Computed values

1. AuFe3Sc2 [R-3m]: r2SCAN volume 15.8 Å³/atom